First-principles data

KLiCo2O4 [R-3m, no. 166] by PBEsol -> density 5.07 g/cm³